Computed values

Pb-doped Sr4Ti3O10 (Ruddlesden-Popper phase, 4 Sr replaced per 2 formula units), stress-free P1 structure, lowest-energy arrangement identified by GGA-PBEsol (remark: not checked against measurements) => minimum Γ-point optical phonon wavenumber (34-atom cell, without LO/TO splitting) 34 1/cm, maximum optical phonon frequency at Γ (34-atom cell, LO–TO splitting neglected) 815 1/cm
periodic (110) heterostructure of alternating SrTiO3 and SrHfO3 perovskite layers, alternating 2 and 2 cation planes, zero stress, space group Pc by GGA-PBEsol (remark: not checked against measurements) => minimum Γ-point optical phonon wavenumber (80-atom cell, without LO/TO splitting) 63 1/cm, maximum optical phonon frequency at Γ (80-atom cell, LO–TO splitting neglected) 836 1/cm
anatase-based superlattice with TiO2 and SnO2 layers parallel to the (001) plane, period: 5 + 1 cation planes, stress: zero, space group: I-4m2 by GGA-PBEsol (remark: not checked against measurements) => minimum Γ-point optical phonon wavenumber (36-atom cell, without LO/TO splitting) 50 1/cm, maximum optical phonon frequency at Γ (36-atom cell, LO–TO splitting neglected) 808 1/cm
perovskite CaTiO3 with 1 Bi for Ca and 1 Na for Ca in 8 formula units, lowest arrangement found, stress-free, space group Pm by GGA-PBEsol (remark: not checked against measurements) => minimum Γ-point optical phonon wavenumber (40-atom cell, without LO/TO splitting) 61 1/cm, maximum optical phonon frequency at Γ (40-atom cell, LO–TO splitting neglected) 798 1/cm
Ca-alloyed SrTiO3 perovskite with 4 Ca on the Sr sublattice per 8 formula units, (111) film in coherent epitaxy on SrRuO3, one quasi-random atomic arrangement of symmetry P1 by GGA-PBEsol (remark: not checked against measurements) => minimum Γ-point optical phonon wavenumber (40-atom cell, without LO/TO splitting) 40 1/cm, maximum optical phonon frequency at Γ (40-atom cell, LO–TO splitting neglected) 803 1/cm
Ca/Hf co-doped SrTiO3 perovskite (6 Ca replacing Sr and 6 Hf replacing Ti per 8 f.u.), one special quasirandom structure, stress-free, space group P1 by GGA-PBEsol (remark: not checked against measurements) => minimum Γ-point optical phonon wavenumber (40-atom cell, without LO/TO splitting) 68 1/cm, maximum optical phonon frequency at Γ (40-atom cell, LO–TO splitting neglected) 809 1/cm
anatase-type TiO2 with 4 substitutional V and 1 vacancy, all on the Ti sublattice, per 16-formula-unit cell, stress-free C2 structure, lowest-energy arrangement identified by GGA-PBEsol (remark: not checked against measurements) => minimum Γ-point optical phonon wavenumber (47-atom cell, without LO/TO splitting) 39 1/cm, maximum optical phonon frequency at Γ (47-atom cell, LO–TO splitting neglected) 1000 1/cm
Zn-alloyed SrZrO3 perovskite with 1 Zn on the Sr sublattice per 8 formula units, stress-free, space group Pm by GGA-PBEsol (remark: not checked against measurements; its force constants are noisier than usual) => minimum Γ-point optical phonon wavenumber (40-atom cell, without LO/TO splitting) 72 1/cm, maximum optical phonon frequency at Γ (40-atom cell, LO–TO splitting neglected) 781 1/cm
rocksalt MgO with 1 B_Mg and 1 Li_Mg per 16 f.u., space group Cm, lowest-energy configuration sampled, fully relaxed at zero pressure by GGA-PBEsol (remark: not checked against measurements) => minimum Γ-point optical phonon wavenumber (32-atom cell, without LO/TO splitting) 185 1/cm, maximum optical phonon frequency at Γ (32-atom cell, LO–TO splitting neglected) 1184 1/cm
Ba/Zr co-doped SrTiO3 perovskite (1 Ba replacing Sr and 1 Zr replacing Ti per 8 f.u.), one quasi-random cell, stress-free, space group R3 by GGA-PBEsol (remark: not checked against measurements) => minimum Γ-point optical phonon wavenumber (40-atom cell, without LO/TO splitting) 72 1/cm, maximum optical phonon frequency at Γ (40-atom cell, LO–TO splitting neglected) 821 1/cm
periodic (001) heterostructure of alternating SrTiO3 and CaTiO3 perovskite layers, 1 and 3 cation planes in turn, stress-free, space group Pmc21 by GGA-PBEsol (remark: not checked against measurements) => minimum Γ-point optical phonon wavenumber (80-atom cell, without LO/TO splitting) 67 1/cm, maximum optical phonon frequency at Γ (80-atom cell, LO–TO splitting neglected) 810 1/cm
Sc-doped BaZrO3 perovskite with 1 Sc on Zr sites and 1 interstitial hydrogen per 8 f.u., unstressed, most stable arrangement identified, Pm space group by GGA-PBEsol (remark: not checked against measurements) => minimum Γ-point optical phonon wavenumber (41-atom cell, without LO/TO splitting) 40 1/cm, maximum optical phonon frequency at Γ (41-atom cell, LO–TO splitting neglected) 3035 1/cm